DFT results

## Be2CuScTe4 [I-42m], lattice fixed to that of Be2CuGaTe4
PBEsol results
second-order elastic constant C13: 66.38 GPa
second-order elastic constant C33: 91.90 GPa
second-order elastic constant C44: 6.73 GPa
isotropic Poisson ratio (VRH): 0.433
aggregate compressional wave velocity VP: 3.882 km s⁻¹
polycrystalline shear wave velocity: 1.331 km s⁻¹

## AgAlTe4Zn2 [I-42m]
r2SCAN results
V/N: 29.6 A^3/atom